First-principles data

According to optB88-vdW, cubic ytterbium titanate (space group Fd-3m) has a net magnetization of 0.18 Bohr magnetons per atom.